Q: What does HSE06 give for a defect pair of a Sn-on-Ga substitution and the N vacancy (SnGa–VN) in wurtzite gallium nitride (charge +1, spin 1/2, about C1 symmetry, nucleus: Ga with 4 N at 1.94 to 1.96 Å, 5.18 Å from the atom with the most spin) (remark: the isotropic part lacks core polarization)?
A: The isotropic hf interaction constant a of ⁶⁹Ga is 48.6 MHz and the dipolar hyperfine coupling T(⁶⁹Ga) (A∥ = A_iso + 2T) is 3.38 MHz.